DFT-r2SCAN gives AlHg2KTe4 (P3121) (temperature: 200) a largest eigenvalue of κ_lat (r2SCAN, phonon BTE, T = 200 K) of 0.44 W/m·K, a lattice contribution to the thermal conductivity at 200 K (directional average, single isotope per element, r2SCAN + BTE) of 0.37 W/m·K, a four-phonon (4ph) share of scattering among the phonons responsible for heat transport at 200 K from the Peierls–Boltzmann equation in r2SCAN of 14.0 %, a Λ_50 at 200 K (phonon BTE, r2SCAN) of 23.9 nm, a κ_L along a at 200 K (BTE, r2SCAN) of 0.44 W/m·K and a κ_ph(200 K) parallel to b from the Peierls–Boltzmann equation at the r²SCAN level of 0.44 W/m·K.